DFT results

compound; space group; system; functional; remark; enthalpy of formation [eV atom⁻¹]; experiment
trigonal Cd4Mg2SSe5; P3m1; -; PBE+D3(BJ); doubtful: it includes the strain energy of another functional's geometry; -0.78; -
cubic Al4P3N; P-43m; -; PBEsol; -; -0.64; -
wurtzite zinc telluride; P6_3mc; -; rev-vdW-DF2; doubtful: it includes the strain energy of another functional's geometry; -0.41; ZnTe (F-43m): formation enthalpy = -30 kcal/mol (298 K)
cubic CdZn3Se4; P-43m; -; PET-OMAD-S+D3(BJ) (machine-learned potential); -; -0.56; -
rhombohedral VTi3C2N2; R3m; -; PBEsol; -; -1.31; -
orthorhombic Sn2Cu3Co3; Pmm2; -; PET-OMat-S (machine-learned potential); -; 0.08; -
monoclinic Pd3CoGe2Si2; Pm; -; RPBE; doubtful: it includes the strain energy of another functional's geometry; -0.40; -
Mo3SeS2Te3; -; sheet; PBE; doubtful: it includes the strain energy of another functional's geometry; -0.51; -
monoclinic gallia; -; -; r²SCAN+D3(BJ); doubtful: it includes the strain energy of another functional's geometry; -2.07; formation enthalpy = -1080 kJ/mol (298 K)
trigonal HfSeTe; P3m1; -; optB88-vdW; doubtful: it includes the strain energy of another functional's geometry; -1.10; -
orthorhombic nickel germanide; -; -; PBE; -; -0.31; -
CuPt-ordered AlGaAs2; R3m; -; PBE; doubtful: it includes the strain energy of another functional's geometry; -0.41; -
rhombohedral AlGa3S6; R3; -; r2SCAN; -; -0.78; -
TiNbGe4; F222; -; PET-OMAD-S (machine-learned potential); -; -0.49; -
monoclinic Nb2PdS6; C2/m; nanosheet, 1 layer thick; LDA; doubtful: it includes the strain energy of another functional's geometry; -0.91; -
rhombohedral GaInO3; R32; -; MACE-MPA-0+D3(BJ) (machine-learned potential); -; -1.90; -
HfPtSSe3; Pm; -; MACE-MPA-0+D3(BJ) (machine-learned potential); -; -0.84; -
Sn2GeSeTe2; P3m1; -; PBEsol; -; -0.26; -
monoclinic NbZrTi2Si8; Cm; -; r²SCAN+rVV10; doubtful: it includes the strain energy of another functional's geometry; -0.56; -
PdSeTe; Pca21; -; PBE; doubtful: it includes the strain energy of another functional's geometry; -0.23; -
monoclinic NbVTaTe6; Cm; -; MACE-MPA-0 (machine-learned potential); -; -0.42; -
C40 tantalum disilicide; -; -; PBEsol; -; -0.58; formation enthalpy = -119.2 kJ/mol (298 K)
tetragonal BiZnCaF; P4/nmm; -; r²SCAN+SOC; doubtful: it includes the strain energy of another functional's geometry; -1.75; -
β-germanium(IV) nitride; P6_3/m; -; RPBE+D3; doubtful: it includes the strain energy of another functional's geometry; 0.06; Ge3N4 (phase not stated): formation enthalpy = -61.9 kJ/mol, or -0.0917 eV/atom (298 K)